Formula & lab value & Method & Hole barrier from the film into the substrate [eV] & Electron barrier from the substrate into the film [eV] \\
\hline
Cs2HgO2(101) (I4/mmm)/MgF2(100) (P42/mnm) heterojunction, lattice match 2 & - & r2SCAN+rVV10 with HSE06 band edges & 7.54 & 1.31 \\
P-3m1 SrMg2Sb2(10-11) on Fm-3m CaF2(110) & - & r2SCAN+rVV10 with HSE06 band edges & 6.69 & -1.51 \\
Na2PtO2(011) (Immm)/ZnSiN2(100) (Pna21) heterojunction & - & r2SCAN+rVV10 with HSE06 band edges & -0.205 & -1.90 \\
BaSe(100) (Fm-3m)/Ca3Ti2O7(100) (Cmc21) heterojunction & - & r2SCAN+rVV10 with HSE06 band edges & 1.03 & -0.335 \\
MoO3(100) (Pnma)/InN(10-10) (P63mc) heterojunction & - & r2SCAN+rVV10 with HSE06 band edges & -2.25 & 0.272 \\
CdSe(111)A (F-43m)/Bi2Se3(0001) (R-3m) heterojunction & - & r2SCAN+rVV10 with HSE06 band edges & 0.559 & 1.73 \\
KAs(010) (P212121)/NaLuS2(0001) (R-3m) heterojunction, lattice match 2 & - & r2SCAN+rVV10 with HSE06 band edges & 2.28 & 0.378 \\
F-43m ScPtSb(110) on Cc Cu2SiS3(010) & - & r2SCAN+rVV10 with HSE06 band edges & 1.06 & -0.673 \\
CaCrO4(101) (I41/amd)/Ca5P3O12F(10-11) (P63/m) heterojunction & - & r2SCAN+rVV10 with HSE06 band edges & -0.411 & -4.40 \\
AlF3(01-12) (R-3c)/TeO2(100) (P41212) heterojunction & - & r2SCAN+rVV10 with HSE06 band edges & -5.32 & 1.30 \\
GeAsSe(001) (Pnna)/LuNbO4(010) (C2/c) heterojunction & - & r2SCAN+rVV10 with HSE06 band edges & 2.31 & -0.616 \\
I41/amd TiO2(112) on Fd-3m Si(110), fit 3 & the interface of Si with TiO2 (amorphous): conduction band offset = 0.1 eV (TiO2's edge is the higher, film); the interface of Si with TiO2 (anatase): valence band offset = 1 eV (Si's edge is the higher, film, amorphous interfacial layer present, temperature-dependent leakage current) & r2SCAN+rVV10 with HSE06 band edges & -3.05 & -0.572 \\